Within PBE+D3(BJ), a sheet of Sn2GeS2Se3Te (remark: doubtful: it includes the strain energy of another functional's geometry) is found to have an enthalpy of mixing from the two-dimensional end members Sn3S2Se3Te and Ge3S2Se3Te of the same structure type of 17.42 meV atom⁻¹.